Computed values

r2SCAN-D4/SMD//B3LYP-D4 gives the aqueous reaction CH3C(O)OOH + H14Si9 (SMILES [SiH2]1[SiH]2[SiH2][SiH]3[SiH2][SiH]1[SiH2][SiH]3[SiH2]2) → CH3COOH + H14OSi9 (SMILES O1[SiH]2[SiH2][SiH]3[SiH2][SiH]1[SiH2][SiH]([SiH2]2)[SiH2]3) (undissociated molecules at 1 mol/L in pure water, no explicit solvent) (remark: checked against only a few measurements) a reaction Gibbs energy Δ_rG at 25 °C of -454.5 kJ mol⁻¹.